* monoclinic Al1 As1 Ga2 Te3 (Cc): r2SCAN+rVV10 cell volume per atom 29 Å3/atom
* TaNb4C5 (Immm): r2SCAN meta-GGA elongation of the equilibrium crystal shape 1, equilibrium crystal shape (ECS) flatness 1.007, mean surface energy of the equilibrium morphology 1.60 J/m², energy of formation for a particle 5 nanometres in size -0.482 eV atom⁻¹, sphericity of the Wulff shape 0.81
* hexagonal Ru5 W1 (P-62m), (10-13) slab: r2SCAN meta-GGA specific surface energy 3.2 J/m²
* orthorhombic C4 Ti3 V1 (Cmmm), fluorine dissolved at low concentration: r2SCAN meta-GGA ΔH$_{sol}$(F on C site) -3.91 eV, enthalpy of solution of F substituting for C at the solubility limit 0.30 eV, ΔV per F-for-C substitution 4.4 Å³
* orthorhombic Ca1 Si1 Sr1 (Pnma), (100) slab: r2SCAN meta-GGA IP 2.2 eV
* orthorhombic CaMoO$_3$: r2SCAN+U r2SCAN+U full-QHA orientation-averaged linear expansion coefficient α$_L$(300 K) 8.0 ppm/K, absolute ratio of negative- to positive-Grüneisen mode contributions to thermal expansion at room temperature, calculated with r²SCAN+U 0.00 % [measured: linear thermal expansion coefficient = 11 10⁻⁶/K (perovskite, 300 to 1273 K, oxygen-deficient, in air, N2 or H2)]
* rhombohedral N2 Nb1 Y1 (R-3m): r2SCAN meta-GGA density ρ 7.10 g cm⁻³, energy relative to competing phases 89 meV atom⁻¹, cohesive energy 6.59 eV atom⁻¹, D(E$_F$) 0.37 per eV per atom
* orthorhombic Sc1 Te5 (Cmcm), (021) slab: r2SCAN+rVV10 specific surface energy 0.2 J/m²
* tetragonal Ga1 Ni31 (I4/mmm): r2SCAN meta-GGA shear modulus of elasticity 103 GPa, Young's modulus E 265 GPa
* C (Immm), (011) surface: r2SCAN+rVV10 CBM depth below vacuum (semi-local functional) 4.45 eV, semilocal ionization energy 5.34 eV [measured: C (diamond, Fd-3m): electron affinity = -1.3 eV (hydrogen-terminated surface); C70 (fullerite): ionisation energy = 6.4 eV (UPS)]
* HfZr2N2 (Immm): r2SCAN meta-GGA cell volume per atom 14 Å3/atom
* trigonal Cu8 Ni1 (P-3m1), (01-11) slab: r2SCAN meta-GGA specific surface energy 1.8 J/m²
* monoclinic Cd1 Se3 Zn2 (Cc), neutral Zn vacancy defect (Vac$_{Zn}$): r2SCAN+rVV10 M$_{tot}$(with vacancy) − M$_{tot}$(pristine) 0.34 μB
* orthorhombic Ca1 Nb2 O4 (Pbcm), (001) slab: r2SCAN+rVV10 semilocal ionization energy 3.62 eV, CBM depth below vacuum (semi-local functional) 2.11 eV
* LiCd2GaS4 (I-42m): r2SCAN meta-GGA r2SCAN-calculated ε$_{inf}$ 4.96
* orthorhombic barium metasilicate (P2$_1$2$_1$2$_1$), (001) slab: G0W0 from r2SCAN, with the vacuum from r2SCAN electron affinity χ of the lowest-energy surface from G_0W_0 -0.29 eV, E$_{vac}$ − E$_{VBM}$ (G0W0, lowest-energy surface) 7.29 eV
* monoclinic Cd(C$_4$H$_4$N$_2$)(SCN)$_2$ (C2/m): r2SCAN+D4 ΔH$_f$ 0.0 eV atom⁻¹
* orthorhombic Cu1 Ir1 O4 (Cmmm): r2SCAN meta-GGA elongation of the equilibrium crystal shape 1.15, equilibrium crystal shape (ECS) flatness 1.66, fractional area of the dominant set of symmetry-equivalent faces on the Wulff polyhedron 42 %, mean surface energy of the equilibrium morphology 0.952 J/m², energy of formation for a particle 5 nanometres in size -0.655 eV atom⁻¹
* monoclinic Ga2 Li2 Se3 Te1 (C2), (30-1) slab: r2SCAN meta-GGA specific surface energy 0.4 J/m²
* triclinic N8 Zr7 (P-1), interstitial N (N$_{i}$): r2SCAN meta-GGA interstitial nitrogen binding energy -2.33 eV, excess volume of the cell with one added N atom over the pristine cell 5.8 Å³, change in the cell's net magnetic moment due to a single nitrogen interstitial 0.00 μB
* tetragonal Bi1 La1 Te1 (P4/nmm): HSE06 with spin-orbit coupling HSE06 band gap reduction due to spin-orbit coupling 0.00 eV
* cubic Bi1 Pt1 Zn1 (F-43m): r2SCAN meta-GGA ΔH$_f$ -0.3 eV atom⁻¹
* CuHg2AlSe4 (I-4), interstitial Ag: a hydrogen-like model (on r2SCAN's band mass) (remark: a hydrogen-like estimate) donor level below the CBM 0.00 eV, deepest defect level measured from the nearest band edge 0.00 eV
* SrV3O8 (C2/m): HSE06 hybrid DFT cell volume per atom 14 Å3/atom